Simulation summary

According to PBEsol on rescaled r2SCAN geometries, a free-standing 0.59 nm diameter [100] nanowire of OsAl (space group Pm-3m, No. 221) (6 atoms per unit cell, composition Al3Os3) (remark: its moments gain little, and may vanish with more k-points) has a maximum magnetic moment per atomic site of 0.49 Bohr magnetons, a minimum atomic magnetic moment m_min (negative when opposite to the largest moment) of 0.00 Bohr magnetons and a net magnetic moment per 6-atom cell (sum of atomic moments) of 1.01 Bohr magnetons.